* Mg₃BeS₄ [P-43m, #215]: r²SCAN E_f -1.49 eV atom⁻¹
* Zr₅Al₂B₈ [P-6m2, #187]: r²SCAN E_f -0.86 eV atom⁻¹